Relaxed structures from a DFT study of CH3NCCH adsorbed on Al/Cu-terminated θ-CuAl2(101)

They can include metastable forms and reference structures, such as a clean host or a free molecule. Learned potentials proposed many of the starting structures, and made any amorphous part.

A slab (Al48C3Cu24H4N), relaxed in rev-vdW-DF2 with the first 30 atoms held:
80
Lattice="12.0884 0 0 -3.0221 11.6434 0 0 0 22.5" pbc="T T F"
Al 3.979 2.763 6
Al 10.023 2.763 6
Al 0.957 6.644 6
Al 7.001 6.644 6
Al -2.065 10.525 6
Al 3.979 10.525 6
Cu 0 1.254 6.348
Cu 6.044 1.254 6.348
Cu 3.022 5.135 6.348
Cu 9.066 5.135 6.348
Cu 0 9.016 6.348
Cu 6.044 9.016 6.348
Al 0.957 3.626 6.696
Al 7.001 3.626 6.696
Al 3.979 7.507 6.696
Al 10.023 7.507 6.696
Al 0.957 11.388 6.696
Al 7.001 11.388 6.696
Al 2.065 1.235 7.896
Al 8.11 1.235 7.896
Al -0.957 5.116 7.896
Al 5.088 5.116 7.896
Al 2.065 8.997 7.896
Al 8.11 8.997 7.896
Cu 3.022 3.607 8.244
Cu 9.066 3.607 8.244
Cu 0 7.488 8.244
Cu 6.044 7.488 8.244
Cu 3.022 11.369 8.244
Cu 9.066 11.369 8.244
Al 5.049 2.067 8.576
Al 11.11 2.09 8.598
Al 2.042 5.961 8.607
Al 8.072 5.957 8.601
Al 5.08 9.839 8.604
Al -0.986 9.851 8.569
Al 7.023 3.563 9.696
Al 10.037 7.458 9.726
Al 0.952 11.315 9.744
Al 7.017 11.328 9.745
Al 0.957 3.564 9.762
Al 3.971 7.442 9.761
Cu 2.952 2.014 10.111
Cu 9.055 2.035 10.129
Cu 3.025 9.816 10.14
Cu 9.045 9.79 10.129
Cu -0.02 5.919 10.156
Cu 6.004 5.917 10.188
Al 0.916 0.484 10.513
Al 3.959 4.362 10.525
Al 9.974 4.423 10.523
Al 7.004 8.238 10.52
Al 1.005 8.254 10.509
Al 7.038 0.53 10.555
Al 4.944 1.805 11.602
Al -0.99 9.732 11.639
Al 11.107 2.009 11.715
Al 2.106 5.93 11.686
Al 8.062 5.956 11.739
Al 5.036 9.801 11.693
Cu 5.976 3.985 11.882
Cu 2.95 0.386 12.034
Cu 9.136 0.425 12.029
Cu 0.038 4.331 12.038
Cu 9.118 8.215 12.016
Cu 3.051 8.23 12.058
Al 1.693 2.542 12.337
Al -1.265 6.506 12.328
Al 1.678 10.33 12.337
Al 7.752 10.292 12.338
Al 8.374 2.8 12.4
Al 5.141 7.027 12.377
C 6.97 5.211 13.265
C 7.243 3.872 13.627
N 5.978 6.038 13.765
H 6.758 3.406 14.497
H 4.805 4.7 14.946
C 5.311 5.681 15.017
H 4.555 6.441 15.259
H 6.04 5.631 15.841

A slab (Al48C3Cu24H4N), relaxed in rev-vdW-DF2 with the first 30 atoms held:
80
Lattice="12.0884 0 0 -3.0221 11.6434 0 0 0 22.5" pbc="T T F"
Al 3.979 2.763 6
Al 10.023 2.763 6
Al 0.957 6.644 6
Al 7.001 6.644 6
Al -2.065 10.525 6
Al 3.979 10.525 6
Cu 0 1.254 6.348
Cu 6.044 1.254 6.348
Cu 3.022 5.135 6.348
Cu 9.066 5.135 6.348
Cu 0 9.016 6.348
Cu 6.044 9.016 6.348
Al 0.957 3.626 6.696
Al 7.001 3.626 6.696
Al 3.979 7.507 6.696
Al 10.023 7.507 6.696
Al 0.957 11.388 6.696
Al 7.001 11.388 6.696
Al 2.065 1.235 7.896
Al 8.11 1.235 7.896
Al -0.957 5.116 7.896
Al 5.088 5.116 7.896
Al 2.065 8.997 7.896
Al 8.11 8.997 7.896
Cu 3.022 3.607 8.244
Cu 9.066 3.607 8.244
Cu 0 7.488 8.244
Cu 6.044 7.488 8.244
Cu 3.022 11.369 8.244
Cu 9.066 11.369 8.244
Al 5.063 2.071 8.598
Al 11.115 2.078 8.576
Al 2.005 5.953 8.602
Al 8.092 5.961 8.591
Al 5.052 9.84 8.582
Al -0.951 9.867 8.582
Al 6.991 3.551 9.735
Al 10.001 7.473 9.711
Al 7 11.343 9.726
Al 0.95 3.558 9.787
Al 3.986 7.433 9.76
Al 0.971 11.341 9.766
Cu 9.036 2.046 10.143
Cu 6.048 5.93 10.144
Cu 2.995 9.797 10.139
Cu 9.066 9.819 10.129
Cu 3.018 2.063 10.18
Cu -0.077 5.905 10.193
Al 6.96 8.382 10.442
Al 1.032 0.465 10.47
Al 7.005 0.475 10.477
Al 4.035 4.356 10.545
Al 9.962 4.391 10.501
Al 0.953 8.262 10.503
Al 11.102 1.884 11.565
Al 2.029 5.868 11.629
Al 5.061 1.995 11.671
Al -0.999 9.744 11.704
Al 5.013 9.773 11.671
Al 7.835 6.192 11.869
Cu 3.066 0.403 12.044
Cu 9.071 0.416 12.026
Cu 3.048 8.186 12.025
Cu 9.036 8.29 12.028
Cu 0.02 4.226 12.084
Cu 6.167 4.334 12.079
Al 7.704 2.408 12.339
Al -1.142 6.82 12.264
Al 1.685 10.271 12.343
Al 7.713 10.346 12.339
Al 1.638 2.436 12.375
Al 4.675 6.402 12.355
C 9.343 4.745 12.476
C 8.103 4.353 13.068
N 10.485 5.146 13.191
H 8.024 4.419 14.163
C 10.456 5.062 14.656
H 10.264 4.026 14.98
H -0.654 5.375 15.047
H 9.678 5.717 15.086

A slab (Al48C3Cu24H4N), relaxed in rev-vdW-DF2 with the first 30 atoms held:
80
Lattice="12.0884 0 0 -3.0221 11.6434 0 0 0 22.5" pbc="T T F"
Al 3.979 2.763 6
Al 10.023 2.763 6
Al 0.957 6.644 6
Al 7.001 6.644 6
Al -2.065 10.525 6
Al 3.979 10.525 6
Cu 0 1.254 6.348
Cu 6.044 1.254 6.348
Cu 3.022 5.135 6.348
Cu 9.066 5.135 6.348
Cu 0 9.016 6.348
Cu 6.044 9.016 6.348
Al 0.957 3.626 6.696
Al 7.001 3.626 6.696
Al 3.979 7.507 6.696
Al 10.023 7.507 6.696
Al 0.957 11.388 6.696
Al 7.001 11.388 6.696
Al 2.065 1.235 7.896
Al 8.11 1.235 7.896
Al -0.957 5.116 7.896
Al 5.088 5.116 7.896
Al 2.065 8.997 7.896
Al 8.11 8.997 7.896
Cu 3.022 3.607 8.244
Cu 9.066 3.607 8.244
Cu 0 7.488 8.244
Cu 6.044 7.488 8.244
Cu 3.022 11.369 8.244
Cu 9.066 11.369 8.244
Al 5.064 2.097 8.599
Al 11.092 2.067 8.606
Al 2.056 5.955 8.587
Al 8.1 5.976 8.559
Al -1.002 9.836 8.565
Al 5.083 9.851 8.576
Al 0.934 3.559 9.748
Al 3.977 7.476 9.708
Al 0.936 11.316 9.678
Al 7.024 3.577 9.806
Al 10.046 7.444 9.751
Al 7.018 11.328 9.764
Cu 6.054 5.934 10.143
Cu 3.01 9.807 10.138
Cu 9.051 9.799 10.119
Cu 2.971 2.085 10.191
Cu 9.061 2.072 10.213
Cu 0.025 5.921 10.156
Al 4.001 4.463 10.415
Al 7.063 0.445 10.508
Al 0.892 0.551 10.508
Al 10.129 4.356 10.546
Al 0.96 8.27 10.503
Al 7.013 8.289 10.491
Al 4.982 1.713 11.54
Al 8.192 5.961 11.529
Al 2.068 5.926 11.7
Al -1.036 9.728 11.66
Al 5.063 9.743 11.675
Al 11.16 2.046 11.76
Cu 2.909 0.344 11.92
Cu 9.16 0.399 12.04
Cu 3.01 8.235 12.031
Cu 9.113 8.206 12.03
Cu 0.155 4.303 12.082
Cu 6.175 4.516 12.065
Al 4.837 6.668 12.266
Al 1.647 10.339 12.314
Al 7.674 2.341 12.403
Al -1.25 6.46 12.352
Al 7.788 10.3 12.353
Al 2.318 3.103 12.451
C 4.979 2.866 13.176
C 6.294 3.168 13.619
N 3.772 3.175 13.719
H 6.498 3.605 14.607
H 4.26 4.872 14.9
C 3.73 3.902 14.984
H 2.687 4.102 15.266
H 4.211 3.322 15.788

A slab (Al48C3Cu24H4N), relaxed in rev-vdW-DF2 with the first 30 atoms held:
80
Lattice="12.0884 0 0 -3.0221 11.6434 0 0 0 22.5" pbc="T T F"
Al 3.979 2.763 6
Al 10.023 2.763 6
Al 0.957 6.644 6
Al 7.001 6.644 6
Al -2.065 10.525 6
Al 3.979 10.525 6
Cu 0 1.254 6.348
Cu 6.044 1.254 6.348
Cu 3.022 5.135 6.348
Cu 9.066 5.135 6.348
Cu 0 9.016 6.348
Cu 6.044 9.016 6.348
Al 0.957 3.626 6.696
Al 7.001 3.626 6.696
Al 3.979 7.507 6.696
Al 10.023 7.507 6.696
Al 0.957 11.388 6.696
Al 7.001 11.388 6.696
Al 2.065 1.235 7.896
Al 8.11 1.235 7.896
Al -0.957 5.116 7.896
Al 5.088 5.116 7.896
Al 2.065 8.997 7.896
Al 8.11 8.997 7.896
Cu 3.022 3.607 8.244
Cu 9.066 3.607 8.244
Cu 0 7.488 8.244
Cu 6.044 7.488 8.244
Cu 3.022 11.369 8.244
Cu 9.066 11.369 8.244
Al 5.084 2.079 8.602
Al 11.097 2.083 8.595
Al 2.047 5.963 8.611
Al 8.083 5.953 8.604
Al -0.98 9.849 8.582
Al 5.078 9.843 8.597
Al 10.043 7.46 9.731
Al 0.956 3.556 9.752
Al 7.006 3.582 9.791
Al 3.984 7.454 9.772
Al 0.969 11.313 9.754
Al 7.009 11.325 9.757
Cu 2.985 2.018 10.119
Cu 6.013 5.948 10.146
Cu 3.018 9.796 10.14
Cu 9.044 9.792 10.141
Cu 9.053 2.063 10.177
Cu -0.018 5.923 10.151
Al 3.872 4.434 10.447
Al 0.945 0.482 10.507
Al 7.039 0.47 10.522
Al 9.987 4.415 10.525
Al 7.005 8.219 10.546
Al 0.985 8.259 10.505
Al 5.03 1.912 11.588
Al -0.989 9.748 11.642
Al 11.098 1.994 11.68
Al 2.043 5.937 11.731
Al 8.047 5.887 11.733
Al 5.035 9.746 11.697
Cu 5.762 4.216 11.916
Cu 3.018 0.412 12.023
Cu 9.095 0.407 12.036
Cu 0.037 4.314 12.026
Cu 9.111 8.195 12.025
Cu 3.048 8.203 12.057
Al 1.679 2.52 12.333
Al -1.319 6.439 12.321
Al 1.673 10.296 12.344
Al 7.727 10.281 12.336
Al 7.945 2.623 12.354
Al 4.986 6.765 12.427
C 7.12 4.939 13.284
C 5.917 5.532 13.7
N 7.781 3.826 13.812
H 5.439 5.219 14.641
C 7.444 3.397 15.169
H 6.38 3.105 15.268
H 8.067 2.536 15.446
H 7.636 4.216 15.881

A slab (Al48C3Cu24H4N), relaxed in rev-vdW-DF2 with the first 30 atoms held:
80
Lattice="12.0884 0 0 -3.0221 11.6434 0 0 0 22.5" pbc="T T F"
Al 3.979 2.763 6
Al 10.023 2.763 6
Al 0.957 6.644 6
Al 7.001 6.644 6
Al -2.065 10.525 6
Al 3.979 10.525 6
Cu 0 1.254 6.348
Cu 6.044 1.254 6.348
Cu 3.022 5.135 6.348
Cu 9.066 5.135 6.348
Cu 0 9.016 6.348
Cu 6.044 9.016 6.348
Al 0.957 3.626 6.696
Al 7.001 3.626 6.696
Al 3.979 7.507 6.696
Al 10.023 7.507 6.696
Al 0.957 11.388 6.696
Al 7.001 11.388 6.696
Al 2.065 1.235 7.896
Al 8.11 1.235 7.896
Al -0.957 5.116 7.896
Al 5.088 5.116 7.896
Al 2.065 8.997 7.896
Al 8.11 8.997 7.896
Cu 3.022 3.607 8.244
Cu 9.066 3.607 8.244
Cu 0 7.488 8.244
Cu 6.044 7.488 8.244
Cu 3.022 11.369 8.244
Cu 9.066 11.369 8.244
Al 5.102 2.091 8.635
Al 11.123 2.068 8.575
Al 2.046 5.966 8.596
Al 8.085 5.953 8.587
Al 5.053 9.846 8.585
Al -0.958 9.851 8.6
Al 6.998 11.335 9.735
Al 0.953 3.583 9.79
Al 7.041 3.601 9.809
Al 9.982 7.435 9.754
Al 3.991 7.46 9.768
Al 0.972 11.345 9.759
Cu -0.026 5.943 10.148
Cu 9.055 9.825 10.111
Cu 3.006 2.053 10.167
Cu 9.045 2.059 10.167
Cu 6.05 5.947 10.169
Cu 2.996 9.81 10.151
Al 10.139 4.319 10.437
Al 1.018 0.47 10.476
Al 6.974 0.528 10.521
Al 3.966 4.381 10.499
Al 0.953 8.289 10.505
Al 6.972 8.321 10.494
Al 11.121 1.906 11.568
Al 2.015 5.884 11.643
Al 5.065 2.011 11.719
Al -1.035 9.782 11.735
Al 5.013 9.777 11.677
Al 8.103 5.948 11.766
Cu 3.052 0.424 12.047
Cu 9.043 0.435 12.004
Cu 5.998 4.329 12.003
Cu 3.031 8.198 12.042
Cu 9.014 8.272 11.985
Cu -0.022 4.307 12.096
Al -0.99 6.993 12.267
Al 7.685 10.337 12.337
Al 1.644 2.506 12.354
Al 7.794 2.658 12.375
Al 4.663 6.407 12.362
Al 1.713 10.331 12.355
C 9.509 4.775 12.933
C -1.371 5.39 13.363
N 8.905 3.724 13.524
H -1.035 5.208 14.393
H 10.538 2.851 14.573
C 9.493 3.175 14.746
H 8.908 2.306 15.076
H 9.499 3.931 15.548
